DD-RSH-CAM gives B at the Zr position in monoclinic ZrO2 (P21/c) (remark: this charge state isn't settled) a distance from the B atom to its nearest neighbour, O (charge +2) of 1.35 Å and a displacement of the B atom from the lattice site (charge +2) of 1.42 Å.